## ordered Hf0.5Zr0.5O2 (space group #7), defect pair of magnesium incorporated on the hafnium sublattice and titanium incorporated on the hafnium sublattice (Mg_Hf–Ti_Hf), alloy with ordered site occupancies, energetically preferred defect structure taken separately for each charge
r²SCAN results
remark: its two charges lie on unlike sites or axes; not checked against measurements
transition level (0/2-) above E_v: 0.31 eV
d(E_T − E_V)/dp, 0/-2 level: 4 meV/GPa
pressure derivative of the (0/-2) level depth below the conduction-band minimum: 9 meV/GPa

## wurtzite AlN (space group P63mc), Ca on Al's site next to Mg on Al's site, in its lowest form at each charge
r²SCAN results
remark: the spin is unsure; its two charges lie on unlike sites or axes; one charge would lose its carrier to a band; not checked against measurements
donor level (+/0) above E_v: -0.07 eV
d(E_T − E_V)/dp, +1/0 level: -1 meV/GPa
pressure derivative of the (+1/0) level depth below the conduction-band minimum: 43 meV/GPa

## zinc-blende GaAs, defect pair of silicon incorporated on the arsenic sublattice and tin incorporated on the gallium sublattice (Si_As–Sn_Ga), energetically preferred configuration in each charge state
r²SCAN results
minimum principal component of the elastic dipole tensor for q = 0 (positive = expansive): 4.3 eV
median of the three elastic dipole tensor eigenvalues for the defect with charge 0 (positive when the crystal tends to expand): 4.3 eV
largest principal value of the elastic dipole tensor in charge state 0 (positive for lattice expansion): 4.6 eV

## wurtzite GaN (space group #186), defect pair of beryllium incorporated on the gallium sublattice and beryllium incorporated on the gallium sublattice (Be_Ga–Be_Ga), charge -1, spin 1/2, about Cs symmetry, nucleus: Ga with 4 N at 1.95 Å, 5.13 Å from the atom with the most spin
PBEsol on HSE06 geometries results
⁶⁹Ga quadrupole coupling constant: -3.64 MHz
N↑ − N↓ in the atom's Voronoi cell: 0.003 electrons

## a-HfO2-coated a-InGa3Zn2O8, Hf atom (bonded to 6 O at 2.02 to 2.32 Å and 2 F at 2.14 to 2.50 Å; bonded to the added F; 0.2 Å into the amorphous HfO2 from the interface) at an O vacancy with added 2 F (charge 0; 0.2 Å into the amorphous HfO2 from the interface) in a stack
HSE results
remark: one small model of the interface; includes a wider rearrangement of the stack; a lower structure may be missing
IAO-derived net atomic charge q(Hf) in the ground state: 1.54 e

## Ir_n (n = 5) on a fluorinated α-Al2O3(0001) slab with 15.3 bridging F per nm², no chemical reaction with the support
r2SCAN+rVV10 results
remark: this method missed its lab check; the flat form isn't level
heaped or upright minus flat-lying energy difference: -0.18 eV

## H_i defect in amorphous In-Ga-Mg oxide, cation ratio In:Ga:Mg = 1:1:1, sample-averaged, E_F = CBM, ½H2 reference
HISS results
remark: a learned potential made the glass; the activation energy is too high, to judge by measurements on In-Ga-Zn oxides
combined formation (lowest) and long-range migration energy, E_f + E_b, in the +1 charge state: 1.04 eV

## bare TiO2(110) in the rutile structure, ordered monolayer of the phosphonic acid C6H6F9O3P (R-PO(OH)2 → RPO3H* + H*, R = 1H,1H,2H,2H-perfluorohexyl, H* on a surface anion), coverage 2.09 molecules nm⁻², 2 per surface cell
rev-vdW-DF2 results
remark: this kind of calculation missed its lab check; sensitive to the slab's thickness; such changes were mostly too negative
coating-induced vacuum level shift without band bending: 0.00 eV

## amorphous In-Zn oxide (In:Zn = 1:3), O atom (bonded to 4 Zn; to 1 In and 3 Zn without the defect; 3.24 Å from the defect) at an O vacancy (charge +2; the missing O was bonded to 3 In and 1 Zn; nearest metals In at 2.0 Å, Zn at 2.3 Å, In at 2.4 Å, In at 2.7 Å and In at 3.5 Å)
r²SCAN results
remark: not checked against measurements; a learned potential made the glass; includes a lasting rearrangement of the glass; without the cell's charged background, about 0.2 eV higher per unit of positive charge; with the core hole its sign may differ
initial-state contribution to the O 1s binding energy shift from the average over O atoms in the defect-free film: 0.09 eV
initial-state contribution to the O 1s binding energy shift, referenced to the same atom with no defect present: 0.20 eV

## bare rutile GeO2(110), ordered monolayer of the phosphonic acid C4H11O3P (R-PO(OH)2 → RPO3H* + H*, R = butyl, H* on a surface anion)
optB88-vdW on rev-vdW-DF2 geometries results
remark: this kind of calculation missed its lab check; sensitive to the slab's thickness; at one density or more, not every molecule is bonded to the surface; at one density or more, protons moved, so the layer isn't quite the equation's product; at one density or more, a proton has passed between the heads, so the equation gives their average form
most favourable monolayer density in terms of energy per molecule (of 2.8, 3.74 and 4.2): 2.80 molecules/nm²

## reaction Zr(MeCp)2* → Zr(MeCp)* + (MeCp)* on Al-terminated D023-ZrAl3(110)
harmonic transition-state theory on rev-vdW-DF2 results
remark: this method missed its lab check on barriers
log10 of the forward rate coefficient in s⁻¹ at 200 °C: 4.9
log10 of the forward rate coefficient in s⁻¹ at 300 °C: 6.3
log10 of the forward rate coefficient in s⁻¹ at 400 °C: 7.3
log10(k_rev/s⁻¹) at 300 °C, per site at unit coverages: 1.9

## the gas-phase dissociative electron attachment e⁻ + Se(NH2)(NEt2) → Se(NH2)⁻ + NEt2
PBE0-D3(BJ)//ωB97X-D3(BJ) results
remark: not checked against measurements
0 K thermochemical limit for the reaction: 0.57 eV

## PSG with a cation fraction P/(P + Si) of 1/9 (model Si32P4O74), reaction P=O + H2 → P(H)-OH of one molecule with one P=O bond, for one 1.46 Å P=O bond chosen for a low-energy transition state, attacked P bonded to 4 O, double-bonded O to 1 P
r2SCAN on r2SCAN+rVV10 geometries results
remark: barely checked against measurements; the glass is a bond-switching model; other bonds change too; probably about 0.2 eV too low, to judge by coupled cluster on molecules; the highest of 2 saddles
E_TS (vs. free gas + empty glass): 1.72 eV
transition-state energy above the molecule's lowest state beside the bond: 1.66 eV

## reaction CH3CH2OH* → CH3CHOH* + H* on Ru(0001) precovered with 1.3 DMPD per nm², 1.59 nm² cell, dmpd: 2,4-dimethylpentadienyl
harmonic transition-state theory on r2SCAN+rVV10//rev-vdW-DF2 results
remark: the same calculation in rev-vdW-DF2 missed its lab check on clean surfaces' barriers; any barrier to entering the layer is left out
log10 of the probability of reaction per impinging gas molecule at 300 °C, provided the layer does not block it: -1.7

## α-cristobalite SiO2(101) slab bearing 4.9 single silanols (≡Si-OH) per square nanometer of surface, band of the C-C stretch of CH bonded to two C and Mg (the lower in wavenumber of 2 such; one mode per cell) at the reacting site after the step O-SiMe3* + MgCp2 → O-Mg(C5H5)* + Si(C5H5)Me3 (earlier: SiMe3(NMe2) binds at O-H and loses NMe2 as HNMe2), slab model with a cell area of 1.6 nm²
rev-vdW-DF2 results
remark: such values missed their lab check in r2SCAN+rVV10; the product may have lower forms
ω_harm: 1113 1/cm

## N2O* → NO* + N* on Rh(111) precovered with 3.0 PF3/nm², periodic surface cell of 1.01 square nanometres
rev-vdW-DF2 results
remark: the saddle is mainly another motion than the bond's breaking
N···N distance in the TS, breaking bond: 1.86 Å
absolute value of the transition-state imaginary frequency, frozen slab: 30 1/cm
net Bader charge on the adsorbate in the activated complex: -0.52 e
ΔZPE‡ (forward): -0.06 eV

## reconstructed clean β-Si3N4(0001) surface after adsorption of 9.3 H/nm², in-plane supercell area: 1.50 nm2
r2SCAN+rVV10 results
remark: a rebuilt layer, which a real surface needn't reach; from a provisional projection
mean ICOHP of the intact Si–N back bonds before modification, for surface Si bonded to 1 H of the added atoms: -8.58 eV
avg. ICOHP (Si–N back bonds, intact), after modification, surface Si bound to 1 added H: -7.84 eV

## lanthanum at the coincidence-lattice interface between the (001) faces of Mo and TiN, areal solute density 1/0.79 nm⁻², commensurate 8:9 surface cells, θ = 45°, ε(TiN) = -0.7%, -0.7%
r²SCAN results
remark: not checked against measurements; an idealized interface, with no sites tried inside the TiN
solute free-surface segregation energy, Mo fracture surface vs bulk Mo substitutional site (negative if favourable): -5.57 eV

## clean Ta-terminated θ-TaN(0001), etch step CH3F(g) → CH3 (on 3 Ta) + F (on 3 Ta) (CH3F breaking its C-F bond), in-plane supercell area: 0.89 nm2
r2SCAN+rVV10 results
remark: a structure isn't fully relaxed; the surface is metastable, as it has a lower form
Bader charge of the reacting Ta at the TS: 0.89 e
Bader charge of the reacting C at the TS: 0.16 e
Bader charge of the reacting F at the TS: -0.73 e

## rutile SnO2 (space group P42/mnm), Hg on Sn's site, net spin 2 μB at charge 0 and 1 μB at charge -1
HSE results
acceptor level (0/-) above E_v: 1.58 eV
acceptor level (0/-) below E_c: 1.29 eV

## AlF3, recoiling Al atom, α-AlF3 structure, bonded to 6 F, 176-atom cell at 0 K, kicked along [-0.28 1 -0.72 -0.28], 24° from pointing at a bonded neighbour, on a line that passes 0.8 Å from the F atom 1.6 Å ahead, one trajectory after a recoil of 74 eV
r2SCAN molecular dynamics results
PKA displacement magnitude Δr(t = 35.96 fs): 4.71 Å
PKA displacement magnitude Δr(t = 54.44 fs): 4.67 Å
PKA displacement magnitude Δr(t = 80.94 fs): 4.36 Å
PKA displacement magnitude Δr(t = 120.56 fs): 4.67 Å
PKA displacement magnitude Δr(t = 180.64 fs): 4.79 Å
PKA displacement magnitude Δr(t = 270.37 fs): 4.25 Å

## gaseous SnF(NH2)2, name: diamidofluorotin
binary-encounter-Bethe (BEB) theory on Hartree-Fock orbitals with an ωB97M-V threshold results
remark: this method missed its lab check
maximum total electron ionization cross section σ_max: 9.28 Å²

## solid Mn(C17H29)(C13H23) (C17H29 has SMILES CC(C)(C)c1cc(C(C)(C)C)[c-](C(C)(C)C)c1, C13H23 has SMILES C=C(C=C([CH2-])C(C)(C)C)C(C)(C)C), molecular crystal, space group P21/c, Z = 4 in the primitive cell
rev-vdW-DF2 results
remark: this method missed its lab check on differences between like compounds; this functional's sublimation energies depend on the pseudopotentials
sublimation energy excluding zero-point and thermal contributions: 155.3 kJ/mol
ΔH_subl at 298 K (est., static energy less 2RT): 150.3 kJ/mol
energy cost of breaking up the lattice into free molecules without geometry relaxation: 162.2 kJ/mol
ΔE_intra (crystal conformation → relaxed gas-phase conformation): -6.9 kJ/mol

## trigonal W2C (space group #162), bound N–vacancy pair, with the vacancy on the C site,, energetically preferred C site, 6 W in the coordination shell of N
RPBE on rescaled r2SCAN geometries results
remark: not checked against measurements; the lowest interstitial has a host atom off its site, which may take a high barrier to reach; in the undisturbed crystal it would dissolve less, bind to vacancies more strongly and perhaps move faster; includes the vacancy's move to another kind of site
E_b of interstitial N to the vacancy (no ZPE, E_b > 0 for attraction): 1.10 eV
zero-point-corrected vacancy binding energy E_bind of interstitial N (ZPE from r2SCAN, positive when binding is favorable): 1.10 eV